LDA on r2SCAN+rVV10 geometries predicts that a free-standing (111) film of 5 cation layers cut from rhombohedral (R3) HfO2 (indexed on a 5.1 × 5.1 × 5.1 Å cell, at +1.5% biaxial strain, bare, faces named by its polarization as cut) (remark: not checked against measurements) has an energy of the corresponding bulk at the same strain with respect to unstrained monoclinic (P21/c) bulk of 218.4 meV per cation.
LDA on r2SCAN+rVV10 geometries gives a free-standing (100) slab of nonpolar orthorhombic (Pbcn) Hf₀.₅Zr₀.₅O₂ with 6 cation layers (clean film at a biaxial strain of -3%, Hf planes alternating with Zr planes, indexed to a 4.9 × 5.7 × 5.2 Å bulk cell) (remark: not checked against measurements) an energy of the corresponding bulk at the same strain with respect to unstrained monoclinic (P21/c) bulk of 191.6 meV per cation.
r2SCAN+rVV10 gives a free-standing (100) film of 6 cation layers cut from non-polar orthorhombic (Pbcn) ZrO2 (indexed on a 5.0 × 5.6 × 5.2 Å cell, at +1.5% biaxial strain, bare) (remark: not checked against measurements) an energy of the corresponding bulk at the same strain with respect to unstrained monoclinic (P21/c) bulk of 145.5 meV per cation.